DFT results

Within r2SCAN ΔSCF, the metal atom (of those within 4 Å) whose 1s level changes most at interstitial H (charge +1) in InGaZnO₄ in a low-density amorphous state at 5.24 g/cm³ (remark: not checked against measurements; a learned potential made the glass; without the cell's charged background, about 0.2 eV higher per unit of positive charge; some sites include a lasting rearrangement of the glass) is found to have a core-level Zn 2p binding-energy shift (relative to its element's mean in the defect-free film, mean over the 4 sites where it's bonded to 3 O) of 0.60 eV and a core-level Zn 2p binding-energy shift (relative to its element's mean in the defect-free film, mean over the 10 sites where it's bonded to 4 O) of 0.29 eV.

A Zn atom (neighbours O at 1.93, 1.94 and 2.05 Å; H at 1.66 Å; nearest metal Zn at 2.92 Å; 1.66 Å from the defect) at interstitial H (charge -1; as H on metal; nearest metals Zn at 1.7 Å, In at 2.0 Å, In at 2.6 Å, Zn at 3.0 Å and Ga at 3.1 Å) in amorphous multicomponent oxide with In, Ga and Zn cations in a mole ratio of 5:1:6 was studied in HSE06 ΔSCF on r2SCAN geometries (remark: not checked against measurements; a learned potential made the glass; usually not the lowest form at this charge; without the cell's charged background, about 0.2 eV higher per unit of positive charge), where its core-level Zn 2p binding-energy shift (relative to its element's mean in the defect-free film) equals 0.21 eV.

Within LAK ΔSCF on r2SCAN geometries, a Zn atom (with a share of the trapped electrons; neighbours O at 1.96 and 2.05 Å; nearest metal Zn at 2.41 Å; 4.02 Å from the defect) at interstitial H (charge -1; as a hydroxyl; nearest metals Zn at 2.4 Å, Zn at 2.4 Å, Zn at 2.6 Å, Zn at 2.6 Å and Zn at 2.7 Å) in a-GaZnO (Ga:Zn = 1:5) (remark: not checked against measurements; a learned potential made the glass; metals trap two of the electrons, and in HSE06 such forms are almost never as stable as charge +1; includes a lasting rearrangement of the glass; without the cell's charged background, about 0.2 eV higher per unit of positive charge) is found to have a core-level Zn 2p binding-energy shift (relative to its element's mean in the defect-free film) of 0.18 eV.

Within HSE06 ΔSCF on r2SCAN geometries, a Zn atom (neighbours O at 1.84, 1.93, 1.97 and 2.12 Å; nearest metal In at 2.85 Å; 3.42 Å from the defect) at interstitial H (charge +1; as a hydroxyl; nearest metals In at 2.5 Å, In at 2.7 Å, In at 2.8 Å, Zn at 2.8 Å and In at 2.9 Å) in amorphous multicomponent oxide with In, Ga and Zn cations in a mole ratio of 2:1:2 (remark: not checked against measurements; a learned potential made the glass; includes a lasting rearrangement of the glass; without the cell's charged background, about 0.2 eV higher per unit of positive charge) is found to have a core-level Zn 2p binding-energy shift (relative to its element's mean in the defect-free film) of -0.44 eV.

A Zn atom (neighbours O at 1.85, 1.90 and 1.93 Å; nearest metal Ga at 3.18 Å; 2.32 Å from the defect) at an O vacancy (charge +2; the missing O was bonded to 1 In and 2 Zn; nearest metals In at 2.1 Å, Zn at 2.3 Å, Zn at 3.0 Å, Ga at 3.3 Å and Zn at 3.4 Å) in amorphous multicomponent oxide with In, Ga and Zn cations in a mole ratio of 1:3:6 was studied in r2SCAN ΔSCF (remark: not checked against measurements; a learned potential made the glass; without the cell's charged background, about 0.2 eV higher per unit of positive charge), where its core-level Zn 2p binding-energy shift (relative to its element's mean in the defect-free film) equals 0.72 eV.

Within r2SCAN ΔSCF, a Zn atom (neighbours O at 1.97, 1.97 and 2.07 Å; H at 1.61 Å; nearest metal Zn at 2.63 Å; 1.61 Å from the defect) at interstitial H (charge -1; as H on metal; nearest metals Zn at 1.6 Å, Zn at 1.7 Å, In at 2.7 Å, Zn at 2.7 Å and In at 2.8 Å) in a-InZnO (In:Zn = 1:3) (remark: not checked against measurements; a learned potential made the glass; usually not the lowest form at this charge; without the cell's charged background, about 0.2 eV higher per unit of positive charge) is found to have a core-level Zn 2p binding-energy shift (relative to its element's mean in the defect-free film) of 0.32 eV.

Within HSE06 ΔSCF on r2SCAN geometries, a Zn atom (with a share of the trapped electrons; neighbours O at 1.95 and 2.00 Å; nearest metal Zn at 2.42 Å; 1.94 Å from the defect) at an O vacancy holding one H (charge -1; as H on metal; the missing O was bonded to 4 Zn; nearest metals Zn at 1.8 Å, Zn at 1.9 Å, Zn at 2.2 Å, Zn at 2.8 Å and Zn at 3.4 Å) in a-InZnO (In:Zn = 1:5) (remark: not checked against measurements; a learned potential made the glass; it may ionize in a larger cell; metals trap two of the electrons, and in HSE06 such forms are almost never as stable as charge +1; without the cell's charged background, about 0.2 eV higher per unit of positive charge) is found to have a core-level Zn 2p binding-energy shift (relative to its element's mean in the defect-free film) of 0.54 eV.

Within PBEsol ΔSCF on HSE06 geometries, a Zn atom (bonded to 4 O at 1.93 to 2.09 Å; 2.1 Å from the defect's centre; 6.8 Å into the amorphous InGaZnO4 from the interface) at an O vacancy (charge +2; 6.4 Å into the amorphous InGaZnO4 from the interface) in a stack of amorphous Al2O3 on amorphous InGaZnO4 (remark: atoms' shifts narrowly missed their lab check; one small model of the interface; includes a wider rearrangement of the stack; atoms move off their sites; the defect has rebonded away from its first site) is found to have a core-level Zn 2p binding-energy shift (relative to the same atom without the defect) of 0.76 eV, an initial-state part of the Zn 2p shift (relative to the same atom without the defect) of 0.81 eV and a final-state (screening) part of the Zn 2p shift (relative to the same atom without the defect) of -0.05 eV.

Within HSE06 ΔSCF on r2SCAN geometries, Li at an interstitial site in wurtzite zinc monoxide (charge +1, atom: Zn with 4 O at 1.90 to 2.05 Å and 1 Li at 2.40 Å, 2.4 Å from the defect) (remark: such values missed their lab check, which had only other elements) is found to have a core-level Zn 2p binding-energy shift (relative to the perfect crystal) of 0.74 eV.

Within LAK ΔSCF on r2SCAN geometries, a Zn atom (with a share of the trapped electrons; neighbours O at 1.94, 1.98 and 2.00 Å; nearest metal Zn at 2.50 Å; 1.76 Å from the defect) at an O vacancy holding one H (charge -1; as H on metal; the missing O was bonded to 4 Zn; nearest metals Zn at 1.6 Å, Zn at 1.8 Å, Zn at 1.9 Å, Zn at 2.1 Å and Zn at 2.9 Å) in a-GaZnO (Ga:Zn = 1:2) (remark: not checked against measurements; a learned potential made the glass; it may ionize in a larger cell; metals trap two of the electrons, and in HSE06 such forms are almost never as stable as charge +1; without the cell's charged background, about 0.2 eV higher per unit of positive charge) is found to have a core-level Zn 2p binding-energy shift (relative to its element's mean in the defect-free film) of -0.69 eV.

A Zn atom (neighbours O at 1.94, 1.95, 2.26 and 2.36 Å; H at 1.58 Å; nearest metal Ga at 2.92 Å; 1.58 Å from the defect) at interstitial H (charge -1; as H on metal; nearest metals Zn at 1.6 Å, Ga at 1.8 Å, Ga at 2.7 Å, Ga at 3.4 Å and Ga at 3.4 Å) in amorphous multicomponent oxide with In, Ga and Zn cations in a mole ratio of 1:4:1 was studied in r2SCAN ΔSCF (remark: not checked against measurements; a learned potential made the glass; usually not the lowest form at this charge; without the cell's charged background, about 0.2 eV higher per unit of positive charge), where its core-level Zn 2p binding-energy shift (relative to its element's mean in the defect-free film) equals -0.06 eV.

A Zn atom (neighbours O at 1.94, 1.96 and 2.09 Å; H at 1.75 Å; nearest metal In at 3.02 Å; 1.75 Å from the defect) at an O vacancy holding one H (charge +1; as H on metal; the missing O was bonded to 1 In and 2 Zn; nearest metals Zn at 1.8 Å, In at 2.0 Å, Zn at 3.0 Å, Zn at 3.1 Å and Ga at 3.1 Å) in amorphous In-Ga-Zn oxide (In:Ga:Zn = 1:1:4) was studied in LAK ΔSCF on r2SCAN geometries (remark: not checked against measurements; a learned potential made the glass; without the cell's charged background, about 0.2 eV higher per unit of positive charge), where its core-level Zn 2p binding-energy shift (relative to its element's mean in the defect-free film) equals 0.32 eV.

A Zn atom (with a share of the trapped electrons; neighbours O at 1.91, 1.91 and 2.11 Å; nearest metal In at 2.70 Å; 3.77 Å from the defect) at interstitial H (charge -1; as a hydroxyl; nearest metals In at 2.4 Å, In at 2.5 Å, Ga at 2.9 Å, Ga at 2.9 Å and In at 3.1 Å) in amorphous multicomponent oxide with In, Ga and Zn cations in a mole ratio of 4:2:3 was studied in r2SCAN ΔSCF (remark: not checked against measurements; a learned potential made the glass; it may ionize in a larger cell; metals trap two of the electrons, and in HSE06 such forms are almost never as stable as charge +1; includes a lasting rearrangement of the glass; without the cell's charged background, about 0.2 eV higher per unit of positive charge), where its core-level Zn 2p binding-energy shift (relative to its element's mean in the defect-free film) equals -0.30 eV.

Within r2SCAN ΔSCF, a Zn atom (neighbours O at 1.91, 1.95 and 2.09 Å; H at 1.67 Å; nearest metal Zn at 2.91 Å; 1.67 Å from the defect) at interstitial H (charge -1; as H on metal; nearest metals Zn at 1.7 Å, In at 2.0 Å, Zn at 3.0 Å, In at 3.0 Å and Zn at 3.5 Å) in amorphous multicomponent oxide with In, Ga and Zn cations in a mole ratio of 2:1:3 (remark: not checked against measurements; a learned potential made the glass; usually not the lowest form at this charge; without the cell's charged background, about 0.2 eV higher per unit of positive charge) is found to have a core-level Zn 2p binding-energy shift (relative to its element's mean in the defect-free film) of -0.34 eV.

Within r2SCAN ΔSCF, a Zn atom (neighbours O at 1.88, 1.89 and 1.90 Å; nearest metal Ga at 2.91 Å; 2.22 Å from the defect) at an O vacancy (charge +2; the missing O was bonded to 2 In and 2 Zn; nearest metals Zn at 2.2 Å, Zn at 2.4 Å, In at 2.5 Å, In at 2.7 Å and Ga at 2.9 Å) in amorphous multicomponent oxide with In, Ga and Zn cations in a mole ratio of 2:1:1 (remark: not checked against measurements; a learned potential made the glass; includes a lasting rearrangement of the glass; without the cell's charged background, about 0.2 eV higher per unit of positive charge) is found to have a core-level Zn 2p binding-energy shift (relative to its element's mean in the defect-free film) of 0.48 eV.

Within r2SCAN ΔSCF on HSE06 geometries, a Zn atom (bonded to 5 O at 1.90 to 2.16 Å; 6.9 Å into the amorphous In3GaZn2O8 from the interface) in a stack of a-HfO₂/a-In₃GaZn₂O₈ stack (remark: atoms' shifts narrowly missed their lab check; one small model of the interface) is found to have a core-level Zn 2p binding-energy shift (relative to the mean line inside the amorphous In3GaZn2O8) of -0.18 eV.